DFT results

PET-OMat-S (machine-learned potential) run on CsCo₂P₂ (space group I4/mmm), uniaxial [001] strain of -0.8% finished: lowest Γ-point phonon frequency excluding acoustic modes (imaginary reported as negative) = 68.68 cm⁻¹
PBEsol run on SrNiGaGe₂ (space group I4mm) finished: average volume per atom = 19 A^3/atom